DFT results

WPd₁₂ [Im-3, cubic] / PET-OMat-S (machine-learned potential) / minimum optical phonon frequency ω_min at the Γ point (imaginary modes negative) 78.65 cm⁻¹
V₁₁Fe [Immm, orthorhombic] / PET-OMat-S (machine-learned potential) / minimum optical phonon frequency ω_min at the Γ point (imaginary modes negative) 136.0 cm⁻¹
Ba₃Ag₃Cd₂InGe₆ [F222, orthorhombic] / PET-OMat-S (machine-learned potential) / minimum optical phonon frequency ω_min at the Γ point (imaginary modes negative) 31.55 cm⁻¹
RuTi₃Al₄ [P4/mmm, tetragonal] / MACE-MPA-0 (machine-learned potential) / minimum optical phonon frequency ω_min at the Γ point (imaginary modes negative) 86.39 cm⁻¹
C10H14FeN4O12 [P-1] / r²SCAN+rVV10 / minimum optical phonon frequency ω_min at the Γ point (imaginary modes negative) 67.26 cm⁻¹
SrSc₂S₄ [I422, tetragonal] / PBEsol / minimum optical phonon frequency ω_min at the Γ point (imaginary modes negative) 49.42 cm⁻¹ / average ε∞ 5.862 / mean long-wavelength refractive index 2.421
W₂Mo₂P₅As₃ [Cm, monoclinic] / PET-OMAD-S (machine-learned potential) / minimum optical phonon frequency ω_min at the Γ point (imaginary modes negative) 114.8 cm⁻¹
FeCo₃Ni₂ [Amm2, orthorhombic] / EAM (force field) / minimum optical phonon frequency ω_min at the Γ point (imaginary modes negative) 101.0 cm⁻¹
Lu3HfN4 [Cmmm] / PET-OMAD-S (machine-learned potential) / minimum optical phonon frequency ω_min at the Γ point (imaginary modes negative) 106.8 cm⁻¹
PbHgSe₂ [P4/mmm, tetragonal] / PET-OMat-S (machine-learned potential) / minimum optical phonon frequency ω_min at the Γ point (imaginary modes negative) -94.66 cm⁻¹
MgAt₂ [I-42d, tetragonal] / PET-MAD-S 1.6 (machine-learned potential) (remark: doubtful: it relaxed to a cell whose proportions differ from the given one's by over 8%) / minimum optical phonon frequency ω_min at the Γ point (imaginary modes negative) 28.87 cm⁻¹
BeHg3SeTe3 [Amm2] / r²SCAN / minimum optical phonon frequency ω_min at the Γ point (imaginary modes negative) 14.28 cm⁻¹
Sc₄ZrAg [P4/mmm, tetragonal] / MACE-MPA-0 (machine-learned potential) / minimum optical phonon frequency ω_min at the Γ point (imaginary modes negative) 64.54 cm⁻¹
HfPd₈ [I4/mmm, tetragonal] / GFN1-xTB (tight binding) / minimum optical phonon frequency ω_min at the Γ point (imaginary modes negative) 75.36 cm⁻¹
CrNb₂CN₂ [I4/mmm, tetragonal] / PBEsol / minimum optical phonon frequency ω_min at the Γ point (imaginary modes negative) 111.7 cm⁻¹
Sc₂AsSbO₈ [Cmmm, orthorhombic] / PBEsol / minimum optical phonon frequency ω_min at the Γ point (imaginary modes negative) 112.3 cm⁻¹
BaZrN₂ [R-3m, rhombohedral] / PBEsol / minimum optical phonon frequency ω_min at the Γ point (imaginary modes negative) 36.77 cm⁻¹
NaAlSi [P4/nmm, tetragonal], +2% (001) biaxial strain, out-of-plane dimension fixed / PET-OMat-S (machine-learned potential) / minimum optical phonon frequency ω_min at the Γ point (imaginary modes negative) 109.4 cm⁻¹
IBrCl₂ [P-1, triclinic] / vdW-DF-C09 / minimum optical phonon frequency ω_min at the Γ point (imaginary modes negative) 46.11 cm⁻¹
Pd₂NiSn [P4/mmm, tetragonal] / LDA / minimum optical phonon frequency ω_min at the Γ point (imaginary modes negative) 117.2 cm⁻¹
AuIn2Bi [R3m] / SevenNet-0 (machine-learned potential) / minimum optical phonon frequency ω_min at the Γ point (imaginary modes negative) 37.47 cm⁻¹
FeAu₅Ag₂ [I4/mmm, tetragonal] / r²SCAN+rVV10 / minimum optical phonon frequency ω_min at the Γ point (imaginary modes negative) 54.29 cm⁻¹
Nb4W3Mo2 [P-3m1] / MACE-MPA-0 (machine-learned potential) / minimum optical phonon frequency ω_min at the Γ point (imaginary modes negative) 110.2 cm⁻¹
Ti₂Nb₆C₄AsP₃ [Cm, monoclinic] / SevenNet-0 (machine-learned potential) / minimum optical phonon frequency ω_min at the Γ point (imaginary modes negative) 88.71 cm⁻¹
RePd₁₂ [Im-3, cubic] / GFN1-xTB (tight binding) / minimum optical phonon frequency ω_min at the Γ point (imaginary modes negative) 70.38 cm⁻¹
HfPt₈ [I4/mmm, tetragonal] / PET-OMat-S (machine-learned potential) / minimum optical phonon frequency ω_min at the Γ point (imaginary modes negative) 91.88 cm⁻¹
MgY2Ni9 [R3m] / SevenNet-0 (machine-learned potential) / minimum optical phonon frequency ω_min at the Γ point (imaginary modes negative) 91.73 cm⁻¹
C₇H₇N₅O₂S [P-1, triclinic], at a pressure of 1.5 GPa / r²SCAN+D3(BJ) / minimum optical phonon frequency ω_min at the Γ point (imaginary modes negative) 53.06 cm⁻¹
In₂Al₇ [P-31m, trigonal] / SevenNet-0 (machine-learned potential) / minimum optical phonon frequency ω_min at the Γ point (imaginary modes negative) -65.15 cm⁻¹
AuNi2Sn2 [Pmma] / PET-OMat-S (machine-learned potential) / minimum optical phonon frequency ω_min at the Γ point (imaginary modes negative) 14.11 cm⁻¹
FeCo₃Pd [P2₁/m, monoclinic] / MACE-MPA-0 (machine-learned potential) / minimum optical phonon frequency ω_min at the Γ point (imaginary modes negative) 108.3 cm⁻¹
CH₄ [I-43m, cubic] / rVV10 (remark: doubtful: two programs disagree under rVV10) / minimum optical phonon frequency ω_min at the Γ point (imaginary modes negative) 148.0 cm⁻¹